{"compound": "La₂Rh₂Pd(100) surface", "space_group": "Immm", "system": "9.1 Å thick film", "method": "HSE06", "calculated band gap [eV]": 0.0}
{"compound": "Pd₃In₂Sb(110) surface", "space_group": "Cmcm", "system": "12.2 Å thick film", "method": "HSE06", "calculated band gap [eV]": 0.0}
{"compound": "ZnCd₃Ge₄N₈", "space_group": "P1", "method": "GW (G0W0 from r2SCAN)", "calculated band gap [eV]": 2.4}
{"compound": "TiMo₂(110) surface", "space_group": "I4/mmm", "system": "11.0 Å thick film", "method": "LDA", "calculated band gap [eV]": 0.0}